Task: estimate the PBEsol result for BrCs4F2H in Pmmm (remark: doubtful: the cell and its end members may not have kept one structure).
Answer: enthalpy of mixing ΔH_mix from the Pmmm end members Cs4H3Br and Cs4F3Br 17.55 meV per atom